Computed values

| formula | symmetry | case | method | computed electronic band gap [eV] | measured |
|---|---|---|---|---|---|
| Sc3InN4 | R-3m | (11-20) surface, 4.8 Å film | DFT-PBE | 0.00 | - |
| CuPt-ordered InAlP₂ | R3m, rhombohedral | - | PBE+D3(BJ) | 1.36 | Al0.5In0.5P (alloy, F-43m): smallest direct gap 2.61 eV (film, 6e+17 carriers per cm³, p-type cladding layer in laser structure, photoreflectance) |